r²SCAN+rVV10 run on an O vacancy near the interface of amorphous HfO2 on monolayer MoS2, 5.2 Å into the amorphous HfO2 from interface 1, at a site bonded to 4 Hf (remark: one site in one model; one charge is only metastable; a nearby site is lower; a lower state of another sort isn't counted; not converged with the cell's size; a lower structure may be missing; the same calculation in HSE06 missed its lab check) finished: thermodynamic charge transition level ε(+2/+1) relative to the valence band maximum of monolayer MoS₂ = 2.76 eV, thermodynamic charge transition level ε(+2/0) relative to the valence band maximum of monolayer MoS₂ = 2.50 eV